monoclinic Sc6GeS5 in C2/m, #12 by r2SCAN → bulk elastic modulus 99 GPa
monoclinic germanium arsenide by r2SCAN+rVV10 → ΔH_f -0.06 eV atom⁻¹
rhombohedral FeSn(BO3)2 in R-3, #148 by HSE06 → computed bandgap energy 3.09 eV
tetragonal MgHgCd2S4 in I-42m, #121 by HSE06+D3 → volume per atom 23.9 A^3/atom
rhombohedral Nd2Ga2Te in R-3m, #166 by r2SCAN (remark: 4f moments left out) → net spin moment 0.00 μB per atom
rhombohedral cadmium titanate by a search for surface states (r2SCAN) (remark: may differ on a face or cut of like energy) → computed in-gap extent of unoccupied surface states below the bulk CBM 0.00 eV, computed band gap narrowing due to occupied surface states 0.05 eV, computed energy range of the band gap covered by surface states 0.05 eV
trigonal HgBiAs in P3m1, #156, N interstitial by r2SCAN+rVV10 → binding energy E_b of one inserted N atom -1.60 eV, volume change on inserting one N atom 3.6 Å^3, difference in total cell magnetic moment (with minus without one interstitial N atom) 0.00 Bohr magnetons
Ag2CdGeS4 in Pmn21 by an optimally tuned hybrid (PBE-based) → optimally tuned α_SR 26.5 %, spread Ω of the Wannier function used in the optimal tuning 2.14 Å²
rhombohedral Tl3InO6 in R-3, #148 by r2SCAN+rVV10 → net spin moment 0.00 μB per atom
monoclinic Ag2HgSnTe2S2 in C2, #5 by r2SCAN+rVV10 → net spin moment 0.00 μB per atom
triclinic Sr8Zr7VO24 in P-1, #2 by r2SCAN0 (remark: the magnetic order is undecided) → net spin moment 0.00 μB per atom
Rh5Pt2 in C2/m by r2SCAN → ⟨γ⟩_Wulff 2.19 J/m², proportion of the equilibrium particle surface occupied by the dominant facet type 36 %, flatness of the crystal's equilibrium form 1, equilibrium crystal shape (ECS) elongation 1.01, equilibrium morphology sphericity 0.92, energy of formation of a 5 nm nanocrystal 0.228 eV atom⁻¹
triclinic Pd8SiSe15O40 in P1, #1 by HSE06+D3 → computed band-gap energy (incl. SOC) 2.84 eV, theoretical density 4.93 g/cm3, signed distance to the hull of all other phases (positive above) 54 meV atom⁻¹
monoclinic Sc8FeCu2 in C2/m, #12 by r2SCAN+rVV10 → computed bandgap energy 0.00 eV
stibioclaudetite (SbAsO3) by evGW0 from r2SCAN → lowest direct quasiparticle bandgap at the evGW₀ level 5.57 eV
Zr7O11N2 in P1 by HSE06 → computed bandgap energy 4.55 eV
orthorhombic Ti2AlSi3 in Amm2, #38 by r2SCAN → theoretical density 3.94 g/cm3, signed distance to the hull of all other phases (positive above) 7 meV atom⁻¹, cohesive energy of the solid 5.05 eV atom⁻¹, N(E_F) 0.33 per eV per atom
triclinic Mg8Hg3RhS12 in P1, #1 by r2SCAN → net spin moment 0.00 μB per atom
monoclinic Fe2Co13(11-1) slab in C2/m, #12 by r2SCAN → specific surface energy 2.72 J/m²
orthorhombic HfZrIr(001) slab in Pnma, #62 by r2SCAN (remark: on (001), O next to Hf and Zr, H to Ir) → H2O dissociated-state energy with the fragments next to each other (r2SCAN meta-GGA) -3.29 eV
tetragonal AgCuHgGeTe4 in I-4, #82 by r2SCAN+rVV10 → net spin moment 0.00 μB per atom
sulvanite-type copper vanadium telluride by r2SCAN+rVV10 → theoretical density 6.25 g/cm3, signed distance to the hull of all other phases (positive above) -26 meV atom⁻¹, cohesive energy of the solid 3.69 eV atom⁻¹
orthorhombic TiWB2 in Amm2, #38 by derived from r2SCAN, and from the RPA on the lowest face (on RPBE's orbitals, with r2SCAN's relaxation) → shear modulus times atomic spacing, normalized by the random-phase approximation (RPA) surface energy 14.6
monoclinic Cs3HTe2(104) slab in P21/c, #14 by r2SCAN+rVV10 → specific surface energy 0.24 J/m²